First-principles data

crystal & case & method & remark & result \\
\hline
Cu$_{15}$Si$_{4}$(110) deposited on HoAuSn(110) & - & r2SCAN+rVV10 & - & d$_{min}$ (film–substrate) 2.55 Å; interfacial dipole shift 0.44 eV \\
NbB$_{2}$(0001) deposited on orthorhombic BaTiO$_{3}$(010) & - & r2SCAN+rVV10 & this method failed a lab check: work of separation & separation work 2.04 J/m² \\
amorphous ZrO$_{2}$ covered by Tc$_{3}$Ni & - & DFT (r2SCAN) & a learned potential made the glass & work function Φ of the detached electrode 4.343 eV; unrelaxed W$_{ad}$ 2.379 J/m² \\
Fm-3m Pd(110) on Pnma Ir3Si4(100) & - & r2SCAN+rVV10 & - & separation work 4.92 J/m²; d$_{min}$ (film–substrate) 2.27 Å; V$_{CPD}$ 0.34 eV \\
TlI(010) deposited on BaAgP(0001) & - & r2SCAN+rVV10 & - & separation work 0.67 J/m²; d$_{min}$ (film–substrate) 3.13 Å; interfacial dipole shift 1.53 eV \\
Fm-3m RbF(100) on I4mm BaSrTi2O6(110) [perovskite (100)] & - & r2SCAN+rVV10 & - & separation work 1.71 J/m²; d$_{min}$ (film–substrate) 2.07 Å; interfacial dipole shift -2.65 eV \\
Ga in place of Si at the interface of NiSi2(001) on Si(001) & 1.69×10¹⁴ per cm² & DFT (r2SCAN) & the reference site may not be converged; an idealized interface; this method failed its lab check & ΔE$_{seg}$ (bulk Si → interface) -0.80 eV; interfacial segregation energy relative to bulk NiSi$_{2}$ 0.22 eV; partitioning energy (bulk NiSi$_{2}$ minus bulk Si) -1.02 eV \\
Pt$_{2}$Si/Si(111) stack, with Sb segregation & - & r2SCAN with HSE06 band edges & this method failed its lab check & electron barrier height 0.48 eV; hole barrier height 0.64 eV \\
Ir(111) on ZrO2(−111) (baddeleyite structure) & - & r2SCAN+rVV10 with HSE06 band edges & - & electron barrier height 2.15 eV \\
K$_{0.5}$Na$_{0.5}$SbO$_{3}$/KNbO$_{3}$ interface (substrate: KNbO$_{3}$(001)) & - & a dielectric-dependent hybrid + SOC & - & valence-band offset (first layer minus the second layer) -0.405 eV; computed energy gap of the first layer 1.897 eV; computed energy gap of the second layer 2.889 eV \\
InAs(110) covered by LaRh(111) & - & r2SCAN+rVV10 with HSE06 band edges & this method failed a lab check: a barrier's change between two metals on one substrate & electron barrier height -0.49 eV; hole barrier height 0.78 eV \\
Rh$_{2}$Si/β-Ga$_{2}$O$_{3}$(001) stack & - & r2SCAN with HSE06 band edges & this method failed its lab check & electron barrier height 0.75 eV; hole barrier height 3.44 eV \\